Computed values

Calculations on tetragonal Ra₃Pa₂O₇ [I4/mmm, tetragonal] with HSE yield a size of the largest magnetic moment inside any protactinium atomic sphere of 0.75 μB.
Calculations on rhombohedral Y₆NbO₁₂ [R3̄, rhombohedral] with HSE yield a size of the largest magnetic moment inside any oxygen atomic sphere of 0.45 μB.
Calculations on monoclinic NaFeCr₂O₈ [C2/m, monoclinic] with HSE yield a size of the largest magnetic moment inside any iron atomic sphere of 4.04 μB.
With HSE, we obtain for triclinic Li₃Nb₄VO₁₂ [P1, triclinic] a size of the largest magnetic moment inside any vanadium atomic sphere of 2.02 μB and a size of the largest magnetic moment inside any niobium atomic sphere of 0.15 μB.